First-principles data

compound	symmetry	case	method	remark	result
TiHfCN	R3m	(11-20) surface, 6.3 Å film	DFT (PBEsol)	-	surface energy per unit area 3.4 J m⁻²
WMo3SeTe7	P3m1	-	rVV10	-	formation enthalpy -0.2 eV per atom
KCl	-	(110) film, about 11 Å thick	PBE0@PBE	-	ionisation energy 7.2 eV
1T-titanium(IV) selenide	-	S replacing Se, on 1 of 18 sublattice sites	r²SCAN+D3(BJ)	-	unit cell dimension a 3.526 Å; c 6.039 Å; ⟨d⟩ from the doped site to its 3 NNs 2.412 Å; change in average atomic volume -0.594 %
ReCoB	No. 62	(100)-oriented surface, film thickness 11.1 Å	DFT (PBEsol)	-	surface energy per unit area 3.8 J m⁻²
GeSSe	No. 10	-	PBE+D3(BJ)	-	calculated electronic band gap 0.0 eV
MnS (manganese monosulfide)	No. 119	neutral Mn vacancy defect, (001)-oriented, in-plane biaxial strain of +2%, supercell size 32 atoms	DFT (PBE)	-	mean outward NN displacement Δr around the defect 0.100 Å; largest host-atom relaxation distance 0.104 Å
In2GaSe2S	-	sheet	DFT (PBEsol)	doubtful: it includes the strain energy of another functional's geometry	formation enthalpy -0.5 eV per atom
ordered In0.75Ga0.25N	No. 215	neutral Ga on the In site, 32-atom supercell, referenced to the pure elements	revPBE+D3(BJ)	doubtful: it includes the strain energy of another functional's geometry	defect formation enthalpy ΔH_f -1.2 eV
InGa2PAs2	No. 156	-	DFT (PBEsol)	-	unit cell dimension a 4.045 Å; c 9.976 Å; density ρ 5.110 g/cm³; average nearest-neighbor distance 2.438 Å; minimum atomic pair distance r_min 2.360 Å
orthorhombic silver aluminum oxide	-	-	SevenNet-l3i5+D3(BJ) (machine-learned potential)	-	formation enthalpy -1.9 eV per atom
Zn2PI	P3m1	-	PET-OMat-S (machine-learned potential)	-	formation enthalpy -0.4 eV per atom